Simulation summary

When Al substituted for W at the coincidence interface of tetragonal WSi₂(110) and the Si-terminated 3C-SiC(111) surface (areal solute density 1/0.71 nm⁻², commensurate 4:9 surface cells, θ = 0.2°, ε(SiC) = -1.7%, -2.5%) is calculated with r2SCAN (remark: not checked against measurements; an idealized interface, with no sites tried inside the SiC; includes a transfer of charge that parted faces wouldn't have), the E_seg at the SiC fracture surface vs. a bulk WSi₂ substitutional site (negative = bound) is -3.53 eV.